Computed values

Crystal, Space group, Case, Functional, Remark, Result
gamma-TiAl, P4/mmm, -, vdW-DF-cx, -, "DOS within ~0.2 eV of EF 0.901 states/eV per atom; average vF 3.700 10⁵ m/s; direction-averaged Drude plasma frequency 4.890 eV; Drude plasma frequency for light polarized in the basal plane 5.067 eV; bare c-axis plasma frequency ωp,c 4.517 eV; orientationally averaged ρλ figure of merit 8.811 10⁻¹⁶ Ω m²"
VReAsP, P3m1, 1.5 GPa, DFT-PBEsol, -, DOS within ~0.2 eV of EF 0.617 states/eV per atom; average vF 3.843 10⁵ m/s
Ru, -, -, DFT-PBE, -, DOS within ~0.2 eV of EF 0.814 states/eV per atom; average vF 6.686 10⁵ m/s
Fe3MnPtNi, P4mm, -, DFT-PBEsol, doubtful, DOS within ~0.2 eV of EF 0.883 states/eV per atom; spin polarization near the Fermi level -2.67 %; maximum local spin moment 2.625 Bohr magnetons
Cr2S2Se, -, two-dimensional (2D) nanosheet, DFT-PBE, -, DOS within ~0.2 eV of EF 0.673 states/eV per atom; maximum local spin moment 2.988 Bohr magnetons
hcp Rh, P63/mmc, at 4.5 GPa, AM05, -, DOS within ~0.2 eV of EF 1.552 states/eV per atom; average vF 4.031 10⁵ m/s
AlGaNAs, R3m, constrained to the GaAlNP lattice, DFT-PBE, -, DOS within ~0.2 eV of EF 0.201 states/eV per atom
Mo3NbC2N2, Pm, "ε_biax = -2.4% in the (010) plane, all other strains zero", BLYP, -, DOS within ~0.2 eV of EF 0.290 states/eV per atom; strain energy Es 32.70 meV/atom; average in-plane stress (tensile positive) -20.84 GPa
Sn, Fm-3m, -, DFT (LDA), -, DOS within ~0.2 eV of EF 0.525 states/eV per atom
NiAgZr2, P4/mmm, -, DFT-PBE, -, DOS within ~0.2 eV of EF 1.069 states/eV per atom; average vF 3.941 10⁵ m/s
Sn2Au3Ni3, Amm2, -, vdW-DF-cx, -, DOS within ~0.2 eV of EF 0.646 states/eV per atom
h-Al2Ti, -, "(001) biaxial strain, ε = +1.5%", DFT (LDA), -, DOS within ~0.2 eV of EF 0.453 states/eV per atom; strain energy Es 4.591 meV/atom; average in-plane stress (tensile positive) 3.311 GPa
VZr2S4Se2, -, two-dimensional (2D) nanosheet, DFT (LDA), -, DOS within ~0.2 eV of EF 0.505 states/eV per atom; spin polarization near the Fermi level 89.96 %; maximum local spin moment 0.996 Bohr magnetons
tetragonal CsO2, -, -, DFT-r2SCAN, -, DOS within ~0.2 eV of EF 2.310 states/eV per atom; average vF 0.926 10⁵ m/s
CsCl-type FeTi, -, -, TPSS, -, DOS within ~0.2 eV of EF 0.250 states/eV per atom; average vF 5.234 10⁵ m/s
RhPt2Ni, P3m1, on the lattice of CoPt2Ni, DFT-PBEsol, -, DOS within ~0.2 eV of EF 1.674 states/eV per atom; average vF 2.868 10⁵ m/s; spin polarization near the Fermi level -17.55 %; maximum local spin moment 0.764 Bohr magnetons
K2HgAs, P63/mmc, +1% biaxial strain in the (10-10) plane, DFT-PBE, -, DOS within ~0.2 eV of EF 0.483 states/eV per atom
TaC, P-6m2, constrained to the TaN lattice, DFT-r2SCAN, -, DOS within ~0.2 eV of EF 0.693 states/eV per atom; average vF 4.292 10⁵ m/s
AgNi, R-3m, constrained to the NiCu lattice, DFT (LDA), -, DOS within ~0.2 eV of EF 0.706 states/eV per atom; average vF 4.100 10⁵ m/s; maximum local spin moment 0.000 Bohr magnetons
Cu3Au-type Pt3Ti, -, -, DFT-PBEsol, doubtful, DOS within ~0.2 eV of EF 0.361 states/eV per atom
ZnSn2CaS4, P4mm, -, optB88-vdW, -, DOS within ~0.2 eV of EF 0.168 states/eV per atom
PbSi4C4Sn, P3m1, on the lattice of GeSi4C4Sn, DFT-r2SCAN, -, DOS within ~0.2 eV of EF 0.270 states/eV per atom
GaCuS2, P3m1, "(0001) biaxial strain, ε = -1%", PBE+D3, doubtful, DOS within ~0.2 eV of EF 0.107 states/eV per atom
C40 NbSi2, P6422, -1.5% uniaxial strain along [1-100], revPBE, -, DOS within ~0.2 eV of EF 0.395 states/eV per atom